First-principles data

ZnIrTi (Cmcm) | r²SCAN | smallest zinc–zinc separation d$_{min}$ 2.50 Å | d$_{NN}$(Ti–Ir) 2.60 Å
K$_5$FrF$_6$ (C2/m) | r²SCAN | mean net atomic charge of Fr from Bader analysis 0.91 e | mean net atomic charge of K from Bader analysis 0.87 e | mean net atomic charge of F from Bader analysis -0.88 e
K$_4$(CO$_3$)$_2$·3H$_2$O (C2/c) | r2SCAN + spin-orbit coupling | r2SCAN-calculated gap including spin-orbit effects 4.97 eV
SnGa$_2$AgSr (Imm2) | r²SCAN | theoretical bandgap energy 0.00 eV
CaLaNi4Ge4 (P4/mmm) | r²SCAN | g(E$_F$) 0.73 per eV per atom
Ta$_2$TiZr (F-43m) | r²SCAN | N(E$_F$) including spin-orbit coupling 1.24 per eV per atom | atomization energy per atom with SOC 6.21 eV per atom
natrotantite (Ta$_4$Na$_2$O$_{11}$) | r²SCAN | mean net atomic charge of Na from Bader analysis 0.91 e | mean net atomic charge of Ta from Bader analysis 3.07 e | mean net atomic charge of O from Bader analysis -1.28 e
GaZn$_2$AuBa (Imm2) | r²SCAN | Im ε$_{inter}$ at ħω = 3 eV 6.6 | Im ε$_{inter}$ at ħω = 5 eV 6.0
Tl$_2$CsSbBr$_6$ (R3) | r2SCAN+rVV10 | m$_e$* (∥ ab) 1.7 mₑ | m$_e$*[001] 3.9 mₑ
Sc$_5$N$_4$ (R-3m) | r²SCAN | V/N 12.9 A^3/atom
C$_{17}$H$_{16}$O$_3$ (P-1) | r2SCAN+rVV10 | number of 2p electrons per carbon atom in filled states 2.8 | C 2p-band center vs. VBM (occupied states) -5.06 eV | number of 1s electrons per hydrogen atom in filled states 0.7 | H 1s-band center vs. VBM (occupied states) -5.75 eV | number of 2p electrons per oxygen atom in filled states 4.3 | O 2p-band center vs. VBM (occupied states) -4.20 eV
CaLa2Pd4Ga3 (P-4m2) | r²SCAN | absorption cross section per particle volume (C$_{abs}$/V) for a small sphere immersed in water, 400 to 700 nm 23 μm²/μm³ | absorption cross section per particle volume (C$_{abs}$/V) for a small sphere immersed in water, 700 to 1350 nm 6.7 μm²/μm³
Ga$_2$IrSr (Pmmn) | r²SCAN | V/N 21.7 A^3/atom
SnInKCl$_6$ (P312) | r2SCAN+rVV10 shifted to the HSE06 gap | n$_{⊥c}$ (λ = 589 nm) 1.88 | refractive index at 589 nm for light polarized along c 1.83
AlSi2Te6 (C2/c) | r2SCAN+rVV10 (remark: metallic, and in good metals electrons carry most of the heat) | ratio of bulk modulus to shear modulus 1.82 | longitudinal acoustic velocity 2.45 km/s | v$_t$ 1.38 km/s | average sound speed v$_{avg}$ 1.54 km/s | Debye temperature 143 K | minimum lattice contribution to the thermal conductivity 0.28 W/mK
NiSrSiN (P4/nmm) | r²SCAN | electric field gradient V$_{zz}$ at Sr 4.74 ×10²¹ V/m² | Sr-site field-gradient asymmetry parameter 0.00 | abs(C$_Q$) for Sr 35.0 MHz | highest NQR transition frequency for Sr 5.83 MHz | electric field gradient V$_{zz}$ at Ni -3.09 ×10²¹ V/m² | Ni-site field-gradient asymmetry parameter 0.00